Simulation summary

We ran DFT-r2SCAN on SrMg$_{2}$Al$_{2}$N$_{4}$ (Cm, #8) and found that its C$_{44}$ is 87.2 GPa, its C$_{55}$ is 113 GPa, its C$_{66}$ is 91.6 GPa, its C$_{15}$ is 0.7 GPa, its C$_{25}$ is -1.8 GPa and its C$_{35}$ is 0.4 GPa.
When Sc$_{3}$Mg$_{2}$Ni$_{2}$ (Cmmm, #65) is calculated with DFT-r2SCAN, the C$_{11}$ is 88.9 GPa, the C$_{12}$ is 57.8 GPa, the C$_{13}$ is 61.4 GPa, the C$_{22}$ is 75.0 GPa, the C$_{23}$ is 45.2 GPa and the C$_{33}$ is 99.1 GPa.
We ran DFT-r2SCAN on Sc$_{2}$PtGa$_{8}$ (P4/mmm, #123) and found that its C$_{11}$ is 159 GPa, its C$_{12}$ is 42.4 GPa, its C$_{13}$ is 69.6 GPa, its C$_{33}$ is 159 GPa, its C$_{44}$ is 37.5 GPa and its C$_{66}$ is 21.7 GPa.
When Ag$_{2}$InGeSe$_{4}$ (Pmn2$_{1}$, #31) is calculated with r²SCAN+rVV10, the C$_{44}$ is 9.7 GPa, the C$_{55}$ is 11.9 GPa and the C$_{66}$ is 9.9 GPa.
We ran DFT-r2SCAN on KAg3Mn(CN)6 (P312) and found that its C$_{11}$ is 23.4 GPa, its C$_{12}$ is 15.4 GPa, its C$_{13}$ is 37.2 GPa, its C$_{33}$ is 122 GPa, its C$_{44}$ is 14.3 GPa and its C$_{15}$ is 4.4 GPa.
We ran r²SCAN+U on FeZrSbO6 (P312) and found that its C$_{11}$ is 354 GPa, its C$_{12}$ is 158 GPa, its C$_{13}$ is 148 GPa, its C$_{33}$ is 263 GPa, its C$_{44}$ is 134 GPa and its C$_{15}$ is -18.8 GPa.
When IrAsS (Pmn21) is calculated with DFT-r2SCAN, the C$_{11}$ is 306 GPa, the C$_{12}$ is 139 GPa, the C$_{13}$ is 76.0 GPa, the C$_{22}$ is 263 GPa, the C$_{23}$ is 83.6 GPa and the C$_{33}$ is 393 GPa.
When stannous sulfate (SnSO$_{4}$) (P$\bar{1}$, #2) is calculated with r²SCAN+rVV10, the C$_{24}$ is 4.2 GPa, the C$_{25}$ is -2.1 GPa, the C$_{26}$ is -25.2 GPa, the C$_{34}$ is -6.1 GPa, the C$_{35}$ is -3.5 GPa and the C$_{36}$ is 1.4 GPa.
We ran r²SCAN+rVV10 on gold(III) selenide (Au$_{2}$Se$_{3}$) (C2/c, #15) (remark: elastically unstable) and found that its C$_{44}$ is 19.9 GPa, its C$_{55}$ is 6.0 GPa, its C$_{66}$ is 4.1 GPa, its C$_{15}$ is -9.2 GPa, its C$_{25}$ is 5.3 GPa and its C$_{35}$ is 0.3 GPa.
When lanthanum niobate (LaNbO$_{4}$) (P2/c, #13) is calculated with DFT-r2SCAN, the C$_{46}$ is -12.2 GPa.
We ran DFT-r2SCAN on Ir$_{2}$ZnAl$_{8}$ (C2/m, #12) and found that its C$_{44}$ is 75.0 GPa, its C$_{55}$ is 90.1 GPa, its C$_{66}$ is 66.0 GPa, its C$_{15}$ is 6.3 GPa, its C$_{25}$ is -4.6 GPa and its C$_{35}$ is 3.5 GPa.
When HfSb (P2$_{1}$3, #198) is calculated with DFT-r2SCAN, the C$_{11}$ is 226 GPa, the C$_{12}$ is 62.9 GPa and the C$_{44}$ is 48.0 GPa.
We ran DFT-r2SCAN on Ir₃ZnB₂ (Pmma) and found that its C$_{11}$ is 592 GPa, its C$_{12}$ is 135 GPa, its C$_{13}$ is 132 GPa, its C$_{22}$ is 416 GPa, its C$_{23}$ is 201 GPa and its C$_{33}$ is 320 GPa.
We ran DFT-r2SCAN on Y$_{3}$Au$_{2}$In (P4/mmm, #123) and found that its C$_{11}$ is 120 GPa, its C$_{12}$ is 58.5 GPa, its C$_{13}$ is 66.2 GPa, its C$_{33}$ is 109 GPa, its C$_{44}$ is 39.9 GPa and its C$_{66}$ is 41.0 GPa.
When K2PdF4 (C2/m) is calculated with DFT-r2SCAN, the C$_{46}$ is 2.5 GPa.
We ran r²SCAN+U on YCrW$_{2}$O$_{8}$ (P2/c, #13) and found that its C$_{46}$ is 19.2 GPa.
We ran r²SCAN+U on CuV$_{5}$O$_{12}$ (C2, #5) and found that its C$_{44}$ is 26.9 GPa, its C$_{55}$ is 32.5 GPa, its C$_{66}$ is 44.6 GPa, its C$_{15}$ is -3.7 GPa, its C$_{25}$ is -5.7 GPa and its C$_{35}$ is -2.5 GPa.
We ran DFT-r2SCAN on Sc$_{2}$Ir$_{3}$Si (R$\bar{3}$m, #166) and found that its C$_{11}$ is 385 GPa, its C$_{12}$ is 120 GPa, its C$_{13}$ is 131 GPa, its C$_{33}$ is 376 GPa, its C$_{44}$ is 61.4 GPa and its C$_{14}$ is 9.9 GPa.
We ran r²SCAN+rVV10 on C34H28CaN2O8P2 (C2) and found that its C$_{46}$ is 4.0 GPa.
We ran DFT-r2SCAN on Ba$_{3}$Pd$_{4}$Si$_{4}$ (Immm, #71) and found that its C$_{44}$ is 26.8 GPa, its C$_{55}$ is 27.7 GPa and its C$_{66}$ is 28.2 GPa.
We ran DFT-r2SCAN on Re$_{2}$SbO$_{6}$ (C2/c, #15) and found that its C$_{46}$ is -12.1 GPa.
When Pd2SnO6 (C2/m) is calculated with r²SCAN+rVV10, the C$_{11}$ is 140 GPa, the C$_{12}$ is 72.3 GPa, the C$_{13}$ is 97.6 GPa, the C$_{22}$ is 355 GPa, the C$_{23}$ is 58.0 GPa and the C$_{33}$ is 139 GPa.
We ran DFT-r2SCAN on Na$_{3}$RuH$_{7}$ (P4$_{2}$/mnm, #136) and found that its C$_{11}$ is 62.8 GPa, its C$_{12}$ is 13.2 GPa, its C$_{13}$ is 15.9 GPa, its C$_{33}$ is 61.0 GPa, its C$_{44}$ is 18.4 GPa and its C$_{66}$ is 13.6 GPa.
We ran DFT-r2SCAN on Hf$_{2}$ZnGa$_{3}$ (Cmmm, #65) and found that its C$_{44}$ is 85.5 GPa, its C$_{55}$ is 97.0 GPa and its C$_{66}$ is 73.5 GPa.